Calculated properties

We ran r2SCAN on Zr2O3 (P-4m2) and found that its resistivity scaling figure of merit ρ0 × λ is 44.5 10⁻¹⁶ Ω m², its product of bulk resistivity and mean free path along the most favourable axis is 37.5 10⁻¹⁶ Ω m², its ρ × λ (worst-case axis) is 71.1 10⁻¹⁶ Ω m² and its transport spin polarisation Pt (negative for minority spin) is 0.00 %.
When HfZr4Ge3 (I4/mcm) is calculated with r2SCAN, the resistivity scaling figure of merit ρ0 × λ is 27.0 10⁻¹⁶ Ω m², the product of bulk resistivity and mean free path along the most favourable axis is 16.0 10⁻¹⁶ Ω m², the ρ × λ (worst-case axis) is 41.4 10⁻¹⁶ Ω m² and the transport spin polarisation Pt (negative for minority spin) is 0.00 %.
When Zr5Ge3 (P6_3/mcm) is calculated with r2SCAN, the resistivity scaling figure of merit ρ0 × λ is 25.5 10⁻¹⁶ Ω m², the product of bulk resistivity and mean free path along the most favourable axis is 18.4 10⁻¹⁶ Ω m², the ρ × λ (worst-case axis) is 31.5 10⁻¹⁶ Ω m² and the transport spin polarisation Pt (negative for minority spin) is 0.00 %.
We ran r2SCAN on NiTe2 (Pnnm) and found that its resistivity scaling figure of merit ρ0 × λ is 14.7 10⁻¹⁶ Ω m², its product of bulk resistivity and mean free path along the most favourable axis is 12.9 10⁻¹⁶ Ω m², its ρ × λ (worst-case axis) is 17.4 10⁻¹⁶ Ω m² and its transport spin polarisation Pt (negative for minority spin) is 0.00 %.
We ran r2SCAN+rVV10 on Ta32Se5S8 (C2/m) and found that its resistivity scaling figure of merit ρ0 × λ is 29.5 10⁻¹⁶ Ω m², its product of bulk resistivity and mean free path along the most favourable axis is 18.3 10⁻¹⁶ Ω m², its ρ × λ (worst-case axis) is 52.4 10⁻¹⁶ Ω m² and its transport spin polarisation Pt (negative for minority spin) is 0.00 %.
We ran r2SCAN on Sc8Zr7N6 (R-3m) and found that its resistivity scaling figure of merit ρ0 × λ is 26.9 10⁻¹⁶ Ω m², its product of bulk resistivity and mean free path along the most favourable axis is 18.7 10⁻¹⁶ Ω m², its ρ × λ (worst-case axis) is 220.0 10⁻¹⁶ Ω m² and its transport spin polarisation Pt (negative for minority spin) is 0.00 %.